DFT results

## Sc5Ti3Mo2B14C3 (P3m1, #156)
r²SCAN results
net magnetization: 0.00 μB per atom

## ZrTa3Re4 (P4/mmm, #123)
r²SCAN results
shear modulus: 129 GPa
E: 334 GPa

## film of tetragonal CaMoO4 (001) on 4H SiC (11-20)
r2SCAN+rVV10 with HSE06 band edges results
valence band offset (CaMoO4 relative to SiC): -2.85 eV
conduction band offset (CaMoO4 relative to SiC): -1.17 eV

## Mn3Fe3Co2Ni4 (P4mm, #99)
r²SCAN results
in-plane strain for the best simple symmetry-conserving match to (001)-oriented MgAl2O4: 0.90 %

## cubic Fe (100)/cubic MgAl2O4 (100) interface, fit 2
r2SCAN+rVV10 results
smallest cross-interface atomic separation: 1.88 Å

## cubic Co2FeAl (100)/tetragonal SrWO4 (001) interface
r2SCAN+rVV10 results
smallest cross-interface atomic separation: 2.04 Å
dipole-induced potential shift at the interface: 0.862 eV

## film of cubic ZnS (110) on cubic K2Pt (110)
r2SCAN+rVV10 with HSE06 band edges results
valence band offset (ZnS relative to K2Pt): -0.761 eV
conduction band offset (ZnS relative to K2Pt): 0.818 eV

## I-42d CuGaTe2(110) on I-42d CuInTe2(110)
r2SCAN+rVV10 with HSE06 band edges results
valence band offset (CuGaTe2 relative to CuInTe2): 0.0549 eV
conduction band offset (CuGaTe2 relative to CuInTe2): 0.423 eV

## Fm-3m LiCl(100) on C2/c GdNbO4(110)
r2SCAN+rVV10 results
interface separation energy: 0.900 J/m²
smallest cross-interface atomic separation: 1.86 Å
dipole-induced potential shift at the interface: 1.92 eV

## cubic LiBr (100)/monoclinic Ga2O3 (100) interface
r2SCAN+rVV10 results
interface separation energy: 0.312 J/m²
smallest cross-interface atomic separation: 2.06 Å
dipole-induced potential shift at the interface: 0.0611 eV

## film of Os on a-ZrO2
r2SCAN with HSE06 band edges results
remark: a learned potential made the glass; doubtful
p-type SBH: 3.45 eV

## tetragonal In (101)/trigonal CuScS2 (11-20) stack
r2SCAN+rVV10 with HSE06 band edges results
remark: this method failed a lab check: a barrier's change between two metals on one substrate
n-type SBH: 0.674 eV
p-type SBH: 1.17 eV

## tetragonal Nb4O5 (100)/cubic BeS (110) interface
r2SCAN+rVV10 results
smallest cross-interface atomic separation: 1.55 Å
dipole-induced potential shift at the interface: -1.72 eV

## Dy on a GaP (001) substrate
r²SCAN results
interface energy E_int: -3.96 J/m²

## trigonal ZrTe2 (0001)/cubic HgF2 (111) interface, fit 2
r2SCAN+rVV10 results
remark: this method failed a lab check: work of separation
interface separation energy: 0.440 J/m²

## film of SiO2 (001) (P4_12_12) on tetragonal HfO2 (001)
r2SCAN+rVV10 with HSE06 band edges results
valence band offset (SiO2 relative to HfO2): -0.646 eV
conduction band offset (SiO2 relative to HfO2): 0.605 eV